Compound & System & Method & Remark & min E$_{seg}$ vs. substitutional solute in bulk Mo (E$_{seg}$ < 0: segregation favored) [eV] \\
\hline
Cl at the Σ3 (112)[1$\bar{1}$0] symmetric tilt grain boundary of bcc Mo & A = 0.73 nm² per solute & DFT (PBEsol) & the same calculation in r2SCAN missed its lab check & -0.50 \\